DFT results

SiH2Cl surface species on the mixed Ni–Si termination of NiSi(111) with cyclopentadienyl (Cp) preadsorbed at an areal density of 1.9 nm⁻², 1.54 nm² cell by RPBE//rev-vdW-DF2 (remark: the same calculation in rev-vdW-DF2 missed its lab check on clean surfaces) => formation energy referenced to gas-phase SiH4, HCl and H2 -1.26 eV
N on O's site in amorphous In-Zn oxide (In:Zn = 5:1), mean over sites by HSE06 (remark: a learned potential made the glass; not checked against measurements, and a related check on crystals missed; the sites that gave a value needn't be typical) => reaction energy for filling the oxygen vacancy with ½N2 (charge state +2 → -1, Fermi level at the CBM, negative if favorable) 2.18 eV, reaction energy for filling the oxygen vacancy with ½N2 (charge state 0 → -1, Fermi level at the CBM, negative if favorable) 1.27 eV
the reaction NH* → H* + N* on Mo(111) by r2SCAN+rVV10//rev-vdW-DF2 (remark: the same calculation in rev-vdW-DF2 missed its lab check) => activation energy from the adsorbed reactant 0.80 eV
single interstitial Ni atom in a-Al2O3, charge +2, Fermi level at mid-gap, mean over cells' lowest sites by DD-PBE0 on r2SCAN geometries (remark: not checked against measurements; a learned potential made the glass; the glass settled further in some cells; this method may prefer other sites) => solution energy with a gas-phase Ni atom as reference -3.33 eV
am-InGaZnO4, O atom (neighbours Ga at 1.91 Å (which has 5 O), In at 2.06 Å (5 O), In at 2.12 Å (3 O); 3.34 Å from the defect) at an O vacancy holding one H (charge 0; as H on metal; the missing O was bonded to 2 In and 1 Zn; nearest metals In at 1.9 Å, In at 2.2 Å, Zn at 2.4 Å, Ga at 3.4 Å and Ga at 3.6 Å) by HSE06 on r2SCAN geometries (remark: a learned potential made the glass; it may ionize in a larger cell; this form is never the stable one in HSE06) => l = 0 component of the spin population in the atom's PAW augmentation sphere 0.010 electrons, p component of the local spin magnetization in the PAW sphere 0.039 electrons
alpha-alumina [R-3c, rhombohedral], Ga on the Al site, charge -1, spin 1/2, about C3 symmetry, nucleus: O with 3 Al at 1.81 to 1.92 Å, 2.26 Å from the atom with the most spin, mean of 3 alike by HSE06 (remark: this charge is never the stable one) => smallest-magnitude principal value of the ¹⁷O hyperfine tensor -47.6 MHz, intermediate-magnitude principal value of the ¹⁷O hyperfine tensor -47.6 MHz, ¹⁷O principal hyperfine coupling constant (largest in magnitude) -63.9 MHz, core-polarization contribution to the ¹⁷O isotropic hyperfine coupling constant 3.45 MHz
gas-phase dissociation GaMe(NMe2)2⁺ → GaMe(NMe2) + NMe2⁺ by ωB97M-V//ωB97X-D3(BJ) (remark: not checked against measurements; a ground state's spin is unsure; the ion is taken intact, though it has a lower isomer) => energy of dissociation at 0 K 4.73 eV
initially bare m-ZrO2(-111) after adsorption of 6.8 HF/nm², 1.33 nm² cell by HSE06//r2SCAN+rVV10 (remark: a rebuilt layer, which a real surface needn't reach) => vacuum level shift relative to the unmodified surface, referenced to the electrostatic potential deep in the slab 0.67 eV
amorphous HfO2 with 6.7 OH/nm², reaction WCl5 → WCl4* + Cl*, 1.19 nm² cell by rev-vdW-DF2//r2SCAN+rVV10 (remark: r2SCAN+rVV10 missed its lab check on barriers; a higher saddle may lie on the way; one patch of a glass that a learned potential made; other bonds change too) => TS energy relative to separated reactants -2.25 eV
AlN(0001) with three OH and one H2O per four top-layer Al atoms, one on each, etch step *Al + *OH + HF(g) → *Al-F + H2O(g) (HF turning OH into H2O), 1.00 nm² cell by r2SCAN+rVV10 (remark: the polar slab has an unscreened field; the surface is metastable, as it has a lower form) => difference in zero-point vibrational energy between the transition state and the separated reactants 0.08 eV, zero-point correction to ΔE_r, non-interacting reactants to non-interacting products 0.00 eV
Si(110) with top-site H termination (one H per top Si atom) and 7.2 Cl per nm² substituted for H, 1.25 nm² cell by rev-vdW-DF2//r2SCAN+rVV10 (remark: r2SCAN+rVV10 missed its lab check on level shifts) => vacuum level shift relative to the unmodified surface, referenced to the electrostatic potential deep in the slab 1.03 eV
an isolated pair of neutral Rb and I atoms, lowest electronic state found, spin-unrestricted by scalar-relativistic r2SCAN => net number of unpaired spins at a separation of 0.3 Å 2, net number of unpaired spins at a separation of 0.35 Å 2, net number of unpaired spins at a separation of 0.4 Å 0.00, net number of unpaired spins at a separation of 0.45 Å 2, net number of unpaired spins at a separation of 0.5 Å 6, net number of unpaired spins at a separation of 0.6 Å 2